HSE06 with spin-orbit coupling where it matters, averaged at 300 K, over all directions predicts that trigonal Cd4Te3S in #156 has an average effective mass of holes with the HSE06 hybrid functional of 0.35 m_0.
HSE06 with spin-orbit coupling where it matters, averaged at 300 K, over all directions predicts that orthorhombic In2SnSe4 in #62 (carriers: holes) has an average effective mass of holes with the HSE06 hybrid functional of 1.52 m_0.
HSE06 with spin-orbit coupling where it matters, averaged at 300 K, over all directions predicts that cubic BAs in F-43m has an average effective mass of holes with the HSE06 hybrid functional of 0.33 m_0.
HSE06 with spin-orbit coupling where it matters, averaged at 300 K, over all directions gives tetragonal CuAl3P2Se2 in #115 an average effective mass of holes with the HSE06 hybrid functional of 1.07 m_0.
HSE06 with spin-orbit coupling where it matters, averaged at 300 K, over all directions predicts that rhombohedral SnP2Se6 in #146 has an average effective mass of holes with the HSE06 hybrid functional of 0.97 m_0.
HSE06 with spin-orbit coupling where it matters, averaged at 300 K, over all directions gives monoclinic GaAl2N3 in #8 an average effective mass of holes with the HSE06 hybrid functional of 1.85 m_0.
HSE06 with spin-orbit coupling where it matters, averaged at 300 K, over all directions predicts that monoclinic Sr2AgTaO6 in #11 has an average effective mass of holes with the HSE06 hybrid functional of 1.25 m_0.
HSE06 with spin-orbit coupling where it matters, averaged at 300 K, over all directions gives orthorhombic In3AsP2 in #44 (carriers: holes) an average effective mass of holes with the HSE06 hybrid functional of 0.455 m_0.